DFT results

Compound & Case & Functional & Shortest Ni–Al bond length between adsorbate and surface [Å] & Shortest bond between an Ni atom of the adsorbate and an Ni atom of the surface [Å] & Shortest C–Al bond length between adsorbate and surface [Å] & Shortest O–Al bond length between adsorbate and surface [Å] & Maximum C-C bond length within the adsorbate [Å] & Longest carbon-oxygen bond length in the adsorbate [Å] \\
\hline
Ni(acac)2 adsorbed on Al-terminated NiAl(100) & acac: acetylacetonate & rev-vdW-DF2 & 2.28 & 2.73 & 2.06 & 1.82 & 1.53 & 1.51 \\